Crystal & System & Theory & Remark & Result \\
\hline
dissociative electron attachment to gas-phase ReS2 yielding S⁻ and ReS & - & B2GP-PLYP-D3(BJ)//ωB97X-D3(BJ) & not checked against measurements; a ground state's spin is unsure & thermochemical threshold energy at 0 K 3.30 eV \\
Co-for-Ir substitution at the Σ5 (310)[001] symmetric tilt grain boundary in IrAl of CsCl type & Ir-site substitution, d = 2.1 Å from the GB plane, GB area per solute 0.85 nm² & DFT (r2SCAN) & not checked against measurements & segregation energy from a substitutional site in bulk IrAl (negative if bound) 0.64 eV \\
isolated Ca atom dissolved in bond-switching-generated amorphous SiO2 of standard density & q = 0, ensemble mean over amorphous models, lowest-energy site in each & HSE06 on r2SCAN geometries & not checked against measurements; the glass is a bond-switching model & solution energy (against a free Ca atom) -2.23 eV \\
pristine Ru(0001) & C atom (in C10H10ClHf; bonded to H, 2 C and Hf; one of 8 alike) of reacted HfCp2Cl2 (split into C10H10ClHf (on Ru) and Cl (on Ru)), surface concentration Γ = 0.99 nm⁻² & RPBE ΔSCF on r2SCAN+rVV10 geometries & not checked against measurements; other products may be lower; a charge-transfer final state, so the main line may lie higher & core-level C 1s binding-energy shift (relative to C bonded to H, 2 C and Hf in gaseous HfCp2Cl2, after adding the adsorbate-free surface's work function) -0.94 eV \\